DFT results

WCl5 adsorbed on hydroxylated wurtzite ZnO(0001) with 5.6 bridging OH per nm², coverage 0.92 per nm², reacted: WOCl5 (with O from the surface, on Zn) by rev-vdW-DF2//r²SCAN+rVV10 (remark: not checked against measurements; the slab has an unscreened polarization field; other products may be lower) -> ΔE_ads, reactive, from the gas phase (exothermic < 0) -4.19 eV
TaCl5 adsorbed on the clean Ta(110) surface, coverage 0.81 per nm², reacted: split into TaCl3 (on Ta) and 2 × Cl (on Ta), 2 Ta-Cl bonds opened by rev-vdW-DF2 (remark: the same calculation in r2SCAN+rVV10 missed its lab check; other products may be lower) -> ΔE_ads, reactive, from the gas phase (exothermic < 0) -5.63 eV
CO2 adsorbed on aminated monoclinic HfO2(001), with 3.8 bridging NH2 and 3.8 bridging OH per nm², coverage 0.95 per nm², reacted: CH2NO2 (with NH2 from the surface, on Hf) by ωB97M-V//r²SCAN+rVV10 (remark: not checked against measurements; the surface is metastable, as it has a lower form; other products may be lower) -> ΔE_ads, reactive, from the gas phase (exothermic < 0) -1.25 eV
SiMe3Cl adsorbed on AlN(0001), with three F for every four top Al atoms, coverage 1.00 per nm², reacted: split into SiC3H9 (on F) and Cl (on Al), 1 Si-Cl bond opened by rev-vdW-DF2//r²SCAN+rVV10 (remark: not checked against measurements; the slab has an unscreened polarization field; other products may be lower) -> ΔE_ads, reactive, from the gas phase (exothermic < 0) -1.78 eV
SiH2Cl2 adsorbed on fluorinated monoclinic ZrO2(001), with 7.5 bridging F per nm², coverage 0.93 per nm², reacted: split into SiH2Cl (on O and Zr) and Cl (on Zr), 1 Si-Cl bond opened by r²SCAN+rVV10 (remark: not checked against measurements; other products may be lower) -> ΔE_ads, reactive, from the gas phase (exothermic < 0) -1.82 eV
trisilylamine adsorbed on fluorinated rutile SnO2(110), with 4.7 terminal F and 4.7 bridging F per nm², coverage 0.78 per nm², reacted: 1 of its Si on 2 F, rearranged, and in the adsorbate 1 Si-H bond opened and 1 N-H bond formed by rev-vdW-DF2//r²SCAN+rVV10 (remark: not checked against measurements; electrons probably enter the slab's conduction band, so it's sensitive to the cell and method; depends on the slab's thickness; other products may be lower) -> ΔE_ads, reactive, from the gas phase (exothermic < 0) -2.90 eV
HBr adsorbed on the clean Ru(10-10) surface, coverage 1.09 per nm², reacted: split into Br (on Ru) and H (on Ru), 1 Br-H bond opened by vdW-DF2 (remark: the same calculation in r2SCAN+rVV10 missed its lab check; other products may be lower) -> ΔE_ads, reactive, from the gas phase (exothermic < 0) -2.13 eV
CF3 adsorbate on non-crystalline Al2O3 with an areal density of 7.2 OH groups per nm², coverage 0.90 per nm², reacted: split into COF2 (with O from the surface, unbound) and F (on Al), 1 C-F bond opened by RPBE-D3//r²SCAN+rVV10 (remark: not checked against measurements; electrons probably enter the slab's conduction band, so it's sensitive to the cell and method; one small patch, and a learned potential made the glass; the surface is metastable, as it has a lower form; other products may be lower) -> ΔE_ads, reactive, from the gas phase (exothermic < 0) -0.43 eV
N/m-WO3(001) (bare surface), coverage 0.92 per nm², reacted: NO (with O from the surface, on W) by rev-vdW-DF2//r²SCAN+rVV10 (remark: not checked against measurements; other products may be lower) -> ΔE_ads, reactive, from the gas phase (exothermic < 0) -2.44 eV
InMe3 adsorbed on β-Si3N4(0001) with 6.0 Cl and 6.0 NH per nm², coverage 0.67 per nm², reacted: split into InC2H6Cl (with Cl from the surface, unbound) and CH3 (on Si), 1 In-C bond opened by r²SCAN+rVV10 (remark: not checked against measurements; other products may be lower) -> ΔE_ads, reactive, from the gas phase (exothermic < 0) -1.33 eV
CoCp(CO)2 adsorbed on Ge(100)-(2×1), with one OH and one H on each dimer, and every OH on the same side of the row, coverage 0.78 per nm², reacted: CoC7H6O3 (with OH from the surface, on Ge) by rev-vdW-DF2//r²SCAN+rVV10 (remark: not checked against measurements; other products may be lower) -> ΔE_ads, reactive, from the gas phase (exothermic < 0) -0.86 eV
atomic N adsorbed on GaAs(100)-(2×2), ending in As dimers with one H each, coverage 0.78 per nm², reacted: NH (with H from the surface, on As and Ga) by HSE06-D3//r²SCAN+rVV10 (remark: not checked against measurements; other products may be lower) -> ΔE_ads, reactive, from the gas phase (exothermic < 0) -4.33 eV
Sn(NMe2)4 adsorbed on bare Ti(0001), coverage 0.84 per nm², reacted: split into SnC2H6N (on Ti), C2H5N (on Ti), 3 × H (on Ti), C2H6N (on Ti) and C2H4N (on Ti), 3 Sn-N and 3 C-H bonds opened by rev-vdW-DF2 (remark: the same calculation in r2SCAN+rVV10 missed its lab check; the program warned about an electronic state; may include a change of the slab's magnetic state) -> ΔE_ads, reactive, from the gas phase (exothermic < 0) -11.58 eV
SiHCl3 on fluorinated bixbyite In2O3(111) (3.4 bridging F/nm²), coverage 0.56 per nm², reacted: split into SiCl3 (on O) and H (on F and O), 1 Si-H bond opened by r²SCAN+rVV10 (remark: not checked against measurements; electrons probably enter the slab's conduction band, so it's sensitive to the cell and method; other products may be lower) -> ΔE_ads, reactive, from the gas phase (exothermic < 0) -1.60 eV
1,3-C4F6 on bare aluminum(111), coverage 0.91 per nm², reacted: split into 2 × F (on Al) and C4F4 (on Al), 2 C-F bonds opened by rev-vdW-DF2 (remark: the same calculation in r2SCAN+rVV10 missed its lab check; other products may be lower) -> ΔE_ads, reactive, from the gas phase (exothermic < 0) -5.06 eV
ZnEt2 adsorbed on bare diamond(100), with symmetric dimers (2×1), coverage 0.99 per nm², reacted: split into ZnC2H5 (on C) and C2H5 (on C), 1 Zn-C bond opened by r²SCAN+rVV10 (remark: this method missed its lab check; other products may be lower) -> ΔE_ads, reactive, from the gas phase (exothermic < 0) -4.26 eV
Ga(CH3)3* on clean RuO2(110), coverage 0.85 per nm², reacted: split into GaC2H6 (on O and Ru) and CH3 (on O), 1 Ga-C bond opened by r²SCAN+rVV10 (remark: this method missed its lab check; the slab's magnetism is unchecked; the slab's magnetism is probably much exaggerated; other products may be lower) -> ΔE_ads, reactive, from the gas phase (exothermic < 0) -3.13 eV
CF2 on the clean SrO-terminated tetragonal SrTiO3(001) surface, coverage 0.83 per nm², reacted: split into CO (with O from the surface, on Sr), F (on Sr and Ti) and F (on Sr), 2 C-F bonds opened by rev-vdW-DF2//r²SCAN+rVV10 (remark: not checked against measurements; the real surface's reconstruction is left out; other products may be lower) -> ΔE_ads, reactive, from the gas phase (exothermic < 0) -4.76 eV
SiH2I2 adsorbed on the clean Pt(111) surface, coverage 0.94 per nm², reacted: split into SiH (on Pt), H (on Pt) and 2 × I (on Pt), 1 Si-H and 2 I-Si bonds opened by r²SCAN+rVV10 (remark: this method missed its lab check) -> ΔE_ads, reactive, from the gas phase (exothermic < 0) -5.02 eV
F2 adsorbate on a clean GaN(10-10) substrate, coverage 1.01 per nm², reacted: split into 2 × F (on Ga), 1 F-F bond opened by r²SCAN+rVV10 (remark: not checked against measurements) -> ΔE_ads, reactive, from the gas phase (exothermic < 0) -5.94 eV
atomic N adsorbed on zinc-blende ZnS(110), with one H2S for each top Zn, a third of them split into SH and H, coverage 0.82 per nm², reacted: NSH2 (with H2S from the surface, on Zn) by ωB97M-V//r²SCAN+rVV10 (remark: not checked against measurements; the surface is metastable, as it has a lower form; other products may be lower) -> ΔE_ads, reactive, from the gas phase (exothermic < 0) -3.28 eV
B2H6 adsorbed on the clean Pd(111) surface, coverage 0.95 per nm², reacted: split into B2H5 (on Pd) and H (on Pd), 2 B-H bonds opened by RPBE (remark: the same calculation in r2SCAN+rVV10 missed its lab check; other products may be lower) -> ΔE_ads, reactive, from the gas phase (exothermic < 0) -0.94 eV
AsH3 adsorbed on the clean Ni(111) surface, coverage 1.20 per nm², reacted: split into As (on Ni) and 3 × H (on Ni), 3 As-H bonds opened by vdW-DF2 (remark: the same calculation in r2SCAN+rVV10 missed its lab check; other products may be lower) -> ΔE_ads, reactive, from the gas phase (exothermic < 0) -2.34 eV
tetrakis(dimethylamido)hafnium(IV) on the clean IrO2(110) surface, coverage 0.83 per nm², reacted: split into HfC8H23N4 (on Ir and O) and H (on Ir), 1 C-H bond opened by vdW-DF2 (remark: the same calculation in r2SCAN+rVV10 missed its lab check; the thin slab distorts) -> ΔE_ads, reactive, from the gas phase (exothermic < 0) -5.73 eV
adsorbed CF2 on α-quartz SiO2(0001) carrying 9.7 F per square nanometre, coverage 0.70 per nm², reacted: CF3 (with F from the surface, on Si) by RPBE-D3//r²SCAN+rVV10 (remark: not checked against measurements; other products may be lower) -> ΔE_ads, reactive, from the gas phase (exothermic < 0) -0.57 eV
TaCl5 adsorbate on the Ti-terminated face of bare TiN(111), coverage 1.08 per nm², reacted: split into TaCl3 (on Ti) and 2 × Cl (on Ti), 2 Ta-Cl bonds opened by rev-vdW-DF2 (remark: the same calculation in r2SCAN+rVV10 missed its lab check; other products may be lower) -> ΔE_ads, reactive, from the gas phase (exothermic < 0) -7.81 eV
F2 on an isolated monolayer of WS2, coverage 0.72 per nm², reacted: split into 2 × F (on S), 1 F-F bond opened by RPBE-D3//r²SCAN+rVV10 (remark: not checked against measurements; other products may be lower) -> ΔE_ads, reactive, from the gas phase (exothermic < 0) -1.33 eV
Ti(NMe2)4 adsorbed on hydroxylated β-Ga2O3(010), with 5.8 terminal OH and 5.8 bridging OH per nm², coverage 0.73 per nm², reacted: TiC8H25N4 (with H from the surface, on O) by r²SCAN+rVV10 (remark: not checked against measurements; other products may be lower) -> ΔE_ads, reactive, from the gas phase (exothermic < 0) -1.65 eV
Sn(NMe2)4 adsorbed on Si(100)-(2×1), with one F on each dimer atom, coverage 0.85 per nm², reacted: split into SnC6H18N3F (with F from the surface, unbound) and C2H6N (on Si), 1 Sn-N bond opened by r²SCAN+rVV10 (remark: not checked against measurements; other products may be lower) -> ΔE_ads, reactive, from the gas phase (exothermic < 0) -1.46 eV
SiH3(NMe2) adsorbed on bare tetragonal W2N(001), of the β-Mo2N type, coverage 0.68 per nm², reacted: split into SiC2H6N (on W) and 3 × H (on W), 3 Si-H bonds opened by rev-vdW-DF2 (remark: the same calculation in r2SCAN+rVV10 missed its lab check; the surface is metastable, as it has a lower form; other products may be lower) -> ΔE_ads, reactive, from the gas phase (exothermic < 0) -3.87 eV
ethanethiol inhibitor adsorbed on uncovered Re(0001), coverage 0.95 per nm², reacted: split into C2H5S (on Re) and H (on Re), 1 S-H bond opened by rev-vdW-DF2 (remark: the same calculation in r2SCAN+rVV10 missed its lab check; other products may be lower) -> ΔE_ads, reactive, from the gas phase (exothermic < 0) -2.89 eV
acetic acid adsorbed on bare rutile GeO2(110), coverage 0.93 per nm², reacted: split into C2H3O2 (on Ge) and H (on O), 1 O-H bond opened by rev-vdW-DF2//r²SCAN+rVV10 (remark: depends on the slab's thickness; other products may be lower) -> ΔE_ads, reactive, from the gas phase (exothermic < 0) -2.24 eV